DFT-HSE06 predicts that D022 niobium trialuminide has a density of states within about 0.4 eV of the Fermi level of 0.119 states/eV per atom.
DFT-r2SCAN gives Ge5 Sb3 (#221) a density of 6.585 g/cm³, a mean distance to the nearest neighbour of 2.842 Å, a lattice constant a of 5.685 Å, a mean distance from Sb to its 3 nearest neighbours of 2.842 Å and a mean distance from Ge to its 3 nearest neighbours of 2.842 Å.